Computed values

compound & space group & theory & result & expt. \\
\hline
orthorhombic Y$_{3}$Ni$_{4}$As$_{4}$ & Immm & r2SCAN meta-GGA & mass per unit volume 7.34 g/cc; ΔE vs. competing phases 97 meV per atom; cohesive energy per atom 4.84 eV/atom; electronic DOS g(E$_{F}$) 0.35 per eV per atom & - \\
wurtzite InN & P63mc & r2SCAN meta-GGA & mass per unit volume 6.86 g/cc; cohesive energy per atom 3.69 eV/atom & density 6.81 g/cm³ (298 K), cohesive energy 3.98 eV per atom (wurtzite) \\
hexagonal Hg$_{7}$Cd$_{4}$ & P$\bar{6}$m2 & r2SCAN+rVV10 & mass per unit volume 11.93 g/cc; ΔE vs. competing phases 18 meV per atom; cohesive energy per atom 0.95 eV/atom; electronic DOS g(E$_{F}$) 0.27 per eV per atom & - \\
orthorhombic perovskite LaInO$_{3}$ & - & GGA-PBEsol & mass per unit volume 7.20 g/cc; ΔE vs. competing phases -14 meV per atom & - \\
cubic double perovskite Ba$_{2}$MgOsO$_{6}$ & - & r2SCAN meta-GGA & mass per unit volume 7.38 g/cc; ΔE vs. competing phases -47 meV per atom; cohesive energy per atom 5.56 eV/atom; electronic DOS g(E$_{F}$) 0.47 per eV per atom & - \\
CaY2O2 & I4/mmm & r2SCAN+rVV10 & mass per unit volume 3.19 g/cc; ΔE vs. competing phases 85 meV per atom; cohesive energy per atom 5.85 eV/atom; electronic DOS g(E$_{F}$) 0.57 per eV per atom & - \\
tetragonal Cu$_{2}$MgSiS$_{4}$ & I$\bar{4}$2m & r2SCAN+rVV10 & mass per unit volume 3.47 g/cc; ΔE vs. competing phases 9 meV per atom; cohesive energy per atom 4.25 eV/atom & Cu2MgSiS4 (orthorhombic, Pmn21): density 3.392 g/cm³ (from X-ray cell) \\
orthorhombic BaZn$_{2}$As$_{2}$ & - & r2SCAN meta-GGA & mass per unit volume 5.99 g/cc; ΔE vs. competing phases -113 meV per atom; cohesive energy per atom 2.98 eV/atom & - \\
tetragonal Th$_{3}$Pd$_{12}$Hg & P4/mmm & r2SCAN meta-GGA & mass per unit volume 12.62 g/cc; ΔE vs. competing phases -4 meV per atom; cohesive energy per atom 5.02 eV/atom; electronic DOS g(E$_{F}$) 0.16 per eV per atom & - \\
Bi2Ge3Te6 & R3m & r2SCAN+rVV10 & mass per unit volume 6.93 g/cc; ΔE vs. competing phases 58 meV per atom; cohesive energy per atom 3.05 eV/atom; electronic DOS g(E$_{F}$) 0.10 per eV per atom & density 7.15 g/cm³ (directly measured density) \\
rhombohedral CaSnF$_{6}$ & R$\bar{3}$ & r2SCAN+U & mass per unit volume 3.31 g/cc & - \\
SrCo2O4 & Pmmn & r2SCAN meta-GGA & mass per unit volume 5.58 g/cc; ΔE vs. competing phases -24 meV per atom; cohesive energy per atom 5.12 eV/atom & - \\